r2SCAN predicts that an Au substitutional on Co (AuCo) (site 2 of 2) in Co4Zr3Hf3Si6 in Amm2, orthorhombic (1 out of 12) has a N(E) within ~0.4 eV of EF of 0.664 states/eV per atom.

HISS gives Sc2SbSe in Pnma, orthorhombic a N(E) within ~0.4 eV of EF of 0.364 states/eV per atom.

r2SCAN gives a neutral vacancy on the Hf sublattice (VHf) in AgAuZrHf in P4mm, tetragonal (simulation box of 32 atoms) a N(E) within ~0.4 eV of EF of 0.562 states/eV per atom.

BLYP gives a neutral vacancy on the P sublattice (VP) (3-fold site) in PdMnP in P31m, trigonal (simulation box of 27 atoms) a N(E) within ~0.4 eV of EF of 0.648 states/eV per atom, a DOS spin polarization near EF of -45.33 %, a total magnetic moment per cell of 24.28 Bohr magnetons and a highest spin moment of any atom of 3.279 Bohr magnetons.

HISS+SOC predicts that HgHfTiAg in Cmm2 has a N(E) within ~0.4 eV of EF of 0.294 states/eV per atom.

r2SCAN gives a neutral vacancy on the Au sublattice (VAu) in AuTi3N in Pm-3m, cubic (simulation box of 35 atoms) a N(E) within ~0.4 eV of EF of 0.778 states/eV per atom, a DOS spin polarization near EF of 23.39 %, a total magnetic moment per cell of 6.407 Bohr magnetons and a highest spin moment of any atom of 0.283 Bohr magnetons.

TM predicts that a neutral native Ti interstitial (Ti_i) in TiHfSi in Pnma, orthorhombic (simulation box of 24 atoms) has a N(E) within ~0.4 eV of EF of 0.860 states/eV per atom.

HSE03 predicts that W2Nb2Se7Te in P1, triclinic has a N(E) within ~0.4 eV of EF of 0.378 states/eV per atom.

HSE06 predicts that Ca2In5Ga in I4/mmm has a N(E) within ~0.4 eV of EF of 0.433 states/eV per atom.

MGGAC predicts that a neutral vacancy on the Zr sublattice (VZr) (next to 5 N and 1 O) in Zr5N5O2 in C2/m, monoclinic (simulation box of 36 atoms) (remark: doubtful: the average over energy may be far from the value at the Fermi level itself, and can even change the other way) has a N(E) within ~0.4 eV of EF of 0.083 states/eV per atom.

r2SCAN predicts that Li substituting for Ta in Ta2GaC MAX phase in P63/mmc (1 in 16) has a N(E) within ~0.4 eV of EF of 0.304 states/eV per atom.

LDA gives Ta2NbMoSe8 in Imm2 a N(E) within ~0.4 eV of EF of 0.627 states/eV per atom.